The (11-20) surface of Tl2VCS [P-6m2] (3.4 Å film) was studied in DFT (LDA), where its electron affinity (EA) equals 3.57 eV.
a (11-20)-oriented Si3GeSn2 surface [P3m1, no. 156] (6.2 Å thick hydrogen-passivated film) was studied in PBE+D3, where its electron affinity (EA) equals 3.28 eV.
The (110) surface of CsTlClI [P4mm] (7.0 Å film) was studied in DFT-PBEsol, where its electron affinity (EA) equals 1.58 eV.
Within DFT-PBE, a (100) surface slab of Mg3H2Cl4 (thickness t ≈ 7 Å (ordered-cell indices), Br substitution at the outermost Cl sites) is found to have an electron affinity (EA) of 3.02 eV.